Calculated properties

A surface Zr atom (bonded to 6 O, and to O of the adsorbate; 0.8 Å below the adsorbate-free surface's top heavy atom; one of 2 alike) beside intact adsorbed HCOOH on bare (-111) surface of monoclinic ZrO$_{2}$ (surface coverage 0.75 nm⁻²) was studied in r2SCAN on r2SCAN+rVV10 geometries (remark: at best metastable, as a reacted form is lower), where its Bader effective charge of zirconium in the ground state equals 2.64 e, its q$_{Bader}$(Zr) with the core hole (hole charge included) equals 2.70 e and its range of initial-state Zr 3d5/2 core-level shifts among like atoms (max − min) equals 0.13 eV.